Ba2CuH5 (space group I4mm); HSE06; theoretical bandgap energy 0.00 eV
Li4TaO5 (space group I4/m); r²SCAN; density of states at the Fermi level 0.21 per eV per atom